crystal, case, theory, remark, result
"wurtzite-phase AlN in which 25% of the cations are replaced by magnesium and 25% by hafnium, with the substituents filling entire cation columns along the polar axis", unstrained single-domain Al₂₄Mg₁₂Hf₁₂N₄₈ supercell, r2SCAN, not checked against measurements, elastic modulus C11 291 GPa; elastic modulus C12 144 GPa; elastic modulus C13 118 GPa; elastic modulus C33 202 GPa; elastic modulus C44 106 GPa
polar Pca2₁ phase of ZrO₂ with 6.25 cat.% Y and Cl on 3.12% of anion sites, "at zero stress, single quasirandom Zr₃₀Y₂O₆₂Cl₂ supercell without domain walls, tensor axes: 1 long axis, 3 along P (P = 0 in fluorite)", r2SCAN+rVV10, not checked against measurements, elastic modulus C11 353 GPa; elastic modulus C22 349 GPa; elastic modulus C33 335 GPa; elastic modulus C23 112 GPa; elastic modulus C13 98 GPa; elastic modulus C12 138 GPa
"(Li, Ta)-codoped w-GaN with Li on 16.7% and Ta on 16.7% of cation sites", "single-domain, fully relaxed Ga₃₂Li₈Ta₈N₄₈ supercell, one special quasi-random structure", LDA, "not checked against measurements; the gap is narrow, which makes responses unsure", elastic modulus C11 247 GPa; elastic modulus C12 115 GPa; elastic modulus C13 86 GPa; elastic modulus C33 174 GPa; elastic modulus C44 70 GPa
"Pca2₁ HfO₂ with 6.25% Lu on cation sites, compensated by vacancies on 1.56% of O sites", "(001) film, +2% biaxial strain, Hf₃₀Lu₂O₆₃ SQS cell, single domain, axis 1 = long axis, axis 3 ∥ P (fluorite reference)", PBEsol, not checked against measurements, elastic modulus C11 262 GPa; elastic modulus C22 355 GPa; elastic modulus C33 345 GPa; elastic modulus C23 109 GPa; elastic modulus C13 79 GPa; elastic modulus C12 85 GPa
polar Pca2₁ phase of Hf₀.₅Zr₀.₅O₂ doped with C on 1.56% of anion sites and compensated by vacancies on 1.56% of O sites, "at zero stress, single quasirandom Hf₁₆Zr₁₆CO₆₂ supercell without domain walls, tensor axes: 1 long axis, 3 along P (P = 0 in fluorite)", r2SCAN+rVV10, not checked against measurements, elastic modulus C11 376 GPa; elastic modulus C22 414 GPa; elastic modulus C33 411 GPa; elastic modulus C23 139 GPa; elastic modulus C13 118 GPa; elastic modulus C12 149 GPa
"Pca2₁ HfO₂ with 12.5% Ho on cation sites, compensated by vacancies on 3.12% of O sites", "at zero stress, single quasirandom Hf₂₈Ho₄O₆₂ supercell without domain walls, tensor axes: 1 long axis, 3 along P (P = 0 in fluorite)", HSE06, not checked against measurements, elastic modulus C11 327 GPa; elastic modulus C22 388 GPa; elastic modulus C33 392 GPa; elastic modulus C23 130 GPa; elastic modulus C13 103 GPa; elastic modulus C12 136 GPa
Ti-doped polar orthorhombic Hf₀.₇₅Zr₀.₂₅O₂ (Pca2₁) with Ti on 6.25% of cation sites, "at zero stress, single quasirandom Hf₂₃Zr₇Ti₂O₆₄ supercell without domain walls, tensor axes: 1 long axis, 3 along P (P = 0 in fluorite)", HSE06, not checked against measurements, elastic modulus C11 292 GPa; elastic modulus C22 397 GPa; elastic modulus C33 391 GPa; elastic modulus C23 115 GPa; elastic modulus C13 66 GPa; elastic modulus C12 102 GPa
polar Pca2₁ phase of Hf₀.₅Zr₀.₅O₂ with 12.5 cat.% La and F on 6.25% of anion sites, "at zero stress, single quasirandom Hf₁₄Zr₁₄La₄O₆₀F₄ supercell without domain walls, tensor axes: 1 long axis, 3 along P (P = 0 in fluorite)", HSE06, not checked against measurements, elastic modulus C11 271 GPa; elastic modulus C22 356 GPa; elastic modulus C33 364 GPa; elastic modulus C23 130 GPa; elastic modulus C13 88 GPa; elastic modulus C12 110 GPa
polar o-Hf₀.₅Zr₀.₅O₂ co-doped on the cation sublattice with Ga (3.12%) and P (3.12%), "at zero stress, single quasirandom Hf₁₅Zr₁₅GaPO₆₄ supercell without domain walls, tensor axes: 1 long axis, 3 along P (P = 0 in fluorite)", PBEsol, not checked against measurements, elastic modulus C11 318 GPa; elastic modulus C22 349 GPa; elastic modulus C33 354 GPa; elastic modulus C23 128 GPa; elastic modulus C13 107 GPa; elastic modulus C12 124 GPa
polar Pca2₁ phase of ZrO₂ with 3.12 cat.% Al and Cl on 1.56% of anion sites, "at zero stress, single quasirandom Zr₃₁AlO₆₃Cl supercell without domain walls, tensor axes: 1 long axis, 3 along P (P = 0 in fluorite)", r2SCAN+rVV10, not checked against measurements, elastic modulus C11 339 GPa; elastic modulus C22 378 GPa; elastic modulus C33 370 GPa; elastic modulus C23 123 GPa; elastic modulus C13 96 GPa; elastic modulus C12 131 GPa
polar Pca2₁ phase of Hf₀.₅Zr₀.₅O₂ with 3.12 cat.% Ga and F on 1.56% of anion sites, "at zero stress, single quasirandom Zr₁₆Hf₁₅GaO₆₃F supercell without domain walls, tensor axes: 1 long axis, 3 along P (P = 0 in fluorite)", r2SCAN+rVV10, not checked against measurements, elastic modulus C11 371 GPa; elastic modulus C22 393 GPa; elastic modulus C33 390 GPa; elastic modulus C23 129 GPa; elastic modulus C13 108 GPa; elastic modulus C12 140 GPa
"Se-for-anion substituted Pca21 HfO₂, 6.25% of the anion sites", "zero stress, Hf₃₂O₆₀Se₄ supercell, single domain, axis 1 ∥ long axis, axis 3 ∥ P (fluorite reference)", HSE06, not checked against measurements, elastic modulus C11 333 GPa; elastic modulus C22 316 GPa; elastic modulus C33 325 GPa; elastic modulus C23 126 GPa; elastic modulus C13 101 GPa; elastic modulus C12 169 GPa
"polar orthorhombic HfO₂ whose cation sites are 6.25% Y and 3.12% Ce, with 1.56% of the O sites vacant to compensate", "at zero stress, single quasirandom Hf₂₉Y₂CeO₆₃ supercell without domain walls, tensor axes: 1 long axis, 3 along P (P = 0 in fluorite)", PBEsol, not checked against measurements, elastic modulus C11 365 GPa; elastic modulus C22 377 GPa; elastic modulus C33 375 GPa; elastic modulus C23 127 GPa; elastic modulus C13 119 GPa; elastic modulus C12 146 GPa
polar Pca2₁ phase of Hf₀.₅Zr₀.₅O₂ doped with N on 3.12% of anion sites and compensated by vacancies on 1.56% of O sites, "(001) film, -2% biaxial strain, Hf₁₆Zr₁₆O₆₁N₂ SQS cell, single domain, axis 1 = long axis, axis 3 ∥ P (fluorite reference)", r2SCAN+rVV10, not checked against measurements, elastic modulus C11 457 GPa; elastic modulus C22 408 GPa; elastic modulus C33 434 GPa; elastic modulus C23 156 GPa; elastic modulus C13 144 GPa; elastic modulus C12 204 GPa
"polar orthorhombic Hf₀.₅Zr₀.₅O₂ whose cation sites are 6.25% Gd and 3.12% Ti, with 1.56% of the O sites vacant to compensate", "at zero stress, single quasirandom Zr₁₅Hf₁₄Gd₂TiO₆₃ supercell without domain walls, tensor axes: 1 long axis, 3 along P (P = 0 in fluorite)", r2SCAN+rVV10, not checked against measurements, elastic modulus C11 362 GPa; elastic modulus C22 386 GPa; elastic modulus C33 384 GPa; elastic modulus C23 130 GPa; elastic modulus C13 116 GPa; elastic modulus C12 146 GPa
polar o-Hf₀.₅Zr₀.₅O₂ co-doped on the cation sublattice with Mg (6.25%) and Ta (12.5%), "at zero stress, single quasirandom Hf₁₃Zr₁₃Ta₄Mg₂O₆₄ supercell without domain walls, tensor axes: 1 long axis, 3 along P (P = 0 in fluorite)", r2SCAN+rVV10, not checked against measurements, elastic modulus C11 357 GPa; elastic modulus C22 388 GPa; elastic modulus C33 380 GPa; elastic modulus C23 124 GPa; elastic modulus C13 98 GPa; elastic modulus C12 137 GPa